Computed values

We ran scalar-relativistic PBE0 on a free pair of neutral nitrogen and molybdenum atoms (lowest state found, E(AB) − E(A) − E(B)) (remark: not checked against measurements) and found that its interaction energy ΔE<sub>int</sub> at 0.15 Å is 9684.8 eV, its interaction energy ΔE<sub>int</sub> at 0.2 Å is 5700.4 eV, its interaction energy ΔE<sub>int</sub> at 0.25 Å is 3623.9 eV, its interaction energy ΔE<sub>int</sub> at 0.3 Å is 2380.4 eV, its interaction energy ΔE<sub>int</sub> at 0.35 Å is 1617.2 eV and its interaction energy ΔE<sub>int</sub> at 0.4 Å is 1136.1 eV. We ran GGA-PBEsol on the (331) surface of TiN (titanium mononitride) (space group Fm-3m) (N-terminated (111) vicinal, no reconstruction, lowest-energy step termination at mid-range μ in PBEsol, lowest CN = 3 (N), N step excess of −0.67 atoms per period over bulk and terrace contributions) (remark: not checked against measurements) and found that its vacuum work function is 4.24 eV. In the lab, TiN (Fm-3m) shows a work function of 3.74 eV.